Computed values

We ran HSE06+D3 on 2H-WSe2 (applied [11-20]–[0001] shear of +1.5%) and found that its lowest ω_opt(Γ) (< 0 if imaginary) is 19.77 cm^-1.
We ran GGA-PBEsol on AlCu2Si2 (P-3m1, trigonal) and found that its lowest ω_opt(Γ) (< 0 if imaginary) is -36.94 cm^-1.
We ran r²SCAN on InSr3O (Pm-3m, cubic) and found that its lowest ω_opt(Γ) (< 0 if imaginary) is 86.35 cm^-1, its λep is 0.438 and its electron mean free path at 300 K is 4.345 nm.
When RuGe2Al6 (P-62m) is calculated with PET-OMat-S (machine-learned potential), the lowest ω_opt(Γ) (< 0 if imaginary) is 71.15 cm^-1.
We ran GGA-PBEsol on ZnRhNiTa (I-4m2, tetragonal) and found that its lowest ω_opt(Γ) (< 0 if imaginary) is 136.9 cm^-1.
When Sr2SiO4 (Fddd, orthorhombic) is calculated with PET-MAD-S 1.6 (machine-learned potential), the lowest ω_opt(Γ) (< 0 if imaginary) is 66.96 cm^-1, the lattice thermal conductivity at 300 K, averaged over x, y and z is 4.610 W/m-K and the isotopically pure lattice thermal conductivity κ_pure at 300 K, averaged over x, y and z is 4.635 W/m-K.
We ran r²SCAN on AlGaIn2Sb3As (P1, triclinic) ((001) biaxial strain, ε = +2%) and found that its lowest ω_opt(Γ) (< 0 if imaginary) is 53.49 cm^-1.
When SiC (Cmmm, orthorhombic) ((001) biaxial strain, ε = +0.8%) is calculated with rev-vdW-DF2, the lowest ω_opt(Γ) (< 0 if imaginary) is 248.0 cm^-1.
We ran HSE03 on Al3Ge (Fm-3m, cubic) and found that its lowest ω_opt(Γ) (< 0 if imaginary) is 124.1 cm^-1.
When CuKH2 (I-42d, tetragonal) is calculated with HSE, the lowest ω_opt(Γ) (< 0 if imaginary) is 92.25 cm^-1.
When Hg2Cd3S4Te (Imm2, orthorhombic) (at 2 GPa) is calculated with GGA-PBEsol, the lowest ω_opt(Γ) (< 0 if imaginary) is 11.82 cm^-1.
We ran DFT-LDA on PoTeSe4 (P2/m, monoclinic) (applied [100]–[010] shear of +3.6%) and found that its lowest ω_opt(Γ) (< 0 if imaginary) is 19.47 cm^-1.
When CH2N4 (P1) is calculated with HSE06+D3(BJ), the lowest ω_opt(Γ) (< 0 if imaginary) is 125.2 cm^-1.
We ran SevenNet-l3i5 (machine-learned potential) on BaLi2SiO4 (I-42m, tetragonal) and found that its lowest ω_opt(Γ) (< 0 if imaginary) is 129.4 cm^-1.
We ran GGA-PBEsol on Co3CuAl4 (P4/mmm) and found that its lowest ω_opt(Γ) (< 0 if imaginary) is 119.0 cm^-1.
When SrRuPb2O6 (R-3) is calculated with r²SCAN, the lowest ω_opt(Γ) (< 0 if imaginary) is 75.52 cm^-1.